First-principles data

SrPt5Si3 (Cmcm) / r²SCAN / reflectance at a wavelength of 450 nm: 46 % / reflectance at a wavelength of 550 nm: 49 % / reflectance at a wavelength of 633 nm: 52 % / reflectance at a wavelength of 650 nm: 52 %
SnIn₂Mg (P4mm) / r²SCAN / reflectance at a wavelength of 450 nm: 88 % / reflectance at a wavelength of 550 nm: 88 % / reflectance at a wavelength of 633 nm: 87 % / reflectance at a wavelength of 650 nm: 87 %
Ga₁₂FeHo₄ (Im3̄m) / r²SCAN / reflectance at a wavelength of 450 nm: 64 % / reflectance at a wavelength of 550 nm: 61 % / reflectance at a wavelength of 633 nm: 61 % / reflectance at a wavelength of 650 nm: 62 %
Ni₅Hf₃ (Cmcm) / r²SCAN / reflectance at a wavelength of 450 nm: 55 % / reflectance at a wavelength of 550 nm: 58 % / reflectance at a wavelength of 633 nm: 59 % / reflectance at a wavelength of 650 nm: 60 %
AlY₄S₃ (Cmmm) / r²SCAN / reflectance at a wavelength of 450 nm: 37 % / reflectance at a wavelength of 550 nm: 41 % / reflectance at a wavelength of 633 nm: 46 % / reflectance at a wavelength of 650 nm: 47 %
AuHfSi (Pnma) / r²SCAN / reflectance at a wavelength of 450 nm: 47 % / reflectance at a wavelength of 550 nm: 50 % / reflectance at a wavelength of 633 nm: 51 % / reflectance at a wavelength of 650 nm: 51 %
SnAg₃Te₃ (R3̄) / r²SCAN+rVV10 / reflectance at a wavelength of 450 nm: 46 % / reflectance at a wavelength of 550 nm: 46 % / reflectance at a wavelength of 633 nm: 45 % / reflectance at a wavelength of 650 nm: 44 %
InV₄Hf (F4̄3m) / r²SCAN / reflectance at a wavelength of 450 nm: 54 % / reflectance at a wavelength of 550 nm: 56 % / reflectance at a wavelength of 633 nm: 59 % / reflectance at a wavelength of 650 nm: 59 %
GaNiCa (P4/nmm) / r²SCAN / reflectance at a wavelength of 450 nm: 48 % / reflectance at a wavelength of 550 nm: 49 % / reflectance at a wavelength of 633 nm: 54 % / reflectance at a wavelength of 650 nm: 56 %
ReDyB₄ (Pbam) / r²SCAN / reflectance at a wavelength of 450 nm: 42 % / reflectance at a wavelength of 550 nm: 44 % / reflectance at a wavelength of 633 nm: 44 % / reflectance at a wavelength of 650 nm: 45 %
PdCa₃Ge₃ (Cmcm) / r²SCAN / reflectance at a wavelength of 450 nm: 46 % / reflectance at a wavelength of 550 nm: 49 % / reflectance at a wavelength of 633 nm: 49 % / reflectance at a wavelength of 650 nm: 50 %
GaRu₃Ti₄ (P4/mmm) / r²SCAN / reflectance at a wavelength of 450 nm: 59 % / reflectance at a wavelength of 550 nm: 56 % / reflectance at a wavelength of 633 nm: 57 % / reflectance at a wavelength of 650 nm: 57 %
NiTaSe₃ (P2₁/m) / r²SCAN+rVV10 / reflectance at a wavelength of 450 nm: 33 % / reflectance at a wavelength of 550 nm: 37 % / reflectance at a wavelength of 633 nm: 41 % / reflectance at a wavelength of 650 nm: 41 %
Al₄AuYSi₂ (R3̄m) / r²SCAN / reflectance at a wavelength of 450 nm: 50 % / reflectance at a wavelength of 550 nm: 52 % / reflectance at a wavelength of 633 nm: 48 % / reflectance at a wavelength of 650 nm: 47 %
ordered ScMg₀.₅Zn₁.₅ (P4/mmm) / r²SCAN / reflectance at a wavelength of 450 nm: 52 % / reflectance at a wavelength of 550 nm: 57 % / reflectance at a wavelength of 633 nm: 59 % / reflectance at a wavelength of 650 nm: 59 %
Au₁₁PtSr (C2/m) / r²SCAN / reflectance at a wavelength of 450 nm: 49 % / reflectance at a wavelength of 550 nm: 56 % / reflectance at a wavelength of 633 nm: 62 % / reflectance at a wavelength of 650 nm: 63 %
AuPdSr₂N (P4/mmm) / r²SCAN / reflectance at a wavelength of 450 nm: 40 % / reflectance at a wavelength of 550 nm: 36 % / reflectance at a wavelength of 633 nm: 41 % / reflectance at a wavelength of 650 nm: 42 %
Nb2FePt (P4/mmm) / r²SCAN / reflectance at a wavelength of 450 nm: 58 % / reflectance at a wavelength of 550 nm: 58 % / reflectance at a wavelength of 633 nm: 60 % / reflectance at a wavelength of 650 nm: 61 %
Al₃Cu₂NiTi₂Hf (Amm2) / r²SCAN / reflectance at a wavelength of 450 nm: 46 % / reflectance at a wavelength of 550 nm: 56 % / reflectance at a wavelength of 633 nm: 56 % / reflectance at a wavelength of 650 nm: 56 %
Ca2Mg2Al15 (R-3m) / r²SCAN / reflectance at a wavelength of 450 nm: 81 % / reflectance at a wavelength of 550 nm: 80 % / reflectance at a wavelength of 633 nm: 79 % / reflectance at a wavelength of 650 nm: 78 %
InPt₆Mg₅ (Immm) / r²SCAN / reflectance at a wavelength of 450 nm: 57 % / reflectance at a wavelength of 550 nm: 57 % / reflectance at a wavelength of 633 nm: 60 % / reflectance at a wavelength of 650 nm: 61 %
Ga₃Ni (Cmcm) / r²SCAN / reflectance at a wavelength of 450 nm: 65 % / reflectance at a wavelength of 550 nm: 65 % / reflectance at a wavelength of 633 nm: 66 % / reflectance at a wavelength of 650 nm: 66 %
AlGa₃Pt₂Sc₂ (Cm) / r²SCAN / reflectance at a wavelength of 450 nm: 49 % / reflectance at a wavelength of 550 nm: 52 % / reflectance at a wavelength of 633 nm: 56 % / reflectance at a wavelength of 650 nm: 56 %
AgIrTe4 (P2/m) / r²SCAN+rVV10 / reflectance at a wavelength of 450 nm: 47 % / reflectance at a wavelength of 550 nm: 50 % / reflectance at a wavelength of 633 nm: 53 % / reflectance at a wavelength of 650 nm: 54 %